First-principles data

[ωB97M-V//ωB97X-D3(BJ)] homogeneous gas reaction in which IrCl(CO)₂ oxidatively adds SiH₂Cl₂ to afford Ir(SiH₂Cl)Cl₂(CO)₂ (remark: this method missed its lab check on transition metals' reaction enthalpies): reaction enthalpy at 298 K = -82.1 kJ/mol, Gibbs energy of reaction at 100 °C and 1 bar = -15.7 kJ/mol, Gibbs energy of reaction at 200 °C and 1 bar = 2.6 kJ/mol, Gibbs energy of reaction at 300 °C and 1 bar = 20.9 kJ/mol, Gibbs energy of reaction at 400 °C and 1 bar = 39.0 kJ/mol
[CCSD(T)//PBE0-D3(BJ)] gas-phase reaction Rh(cod)Cp → Rh(cyclo[CH2CH2CHCHCH2CHCHCH]) + CpH, cod: 1,5-cyclooctadiene (remark: not checked against measurements; a ground state's spin is unsure): reaction enthalpy at 298 K = 387.5 kJ/mol
[optB88-vdW//PBE0-D3(BJ)] gas-phase reaction BH2OC(CF3)(CHC(CF3)(O)) → BOC(CF3)(CHC(CF3)(O)) + H2 (remark: not checked against measurements): reaction enthalpy at 298 K = 201.0 kJ/mol
[ωB97M-V//PBE0-D3(BJ)] the gas-phase reaction Zn(C2H5)I → ZnI + C2H5 (remark: not checked against measurements): reaction enthalpy at 298 K = 275.1 kJ/mol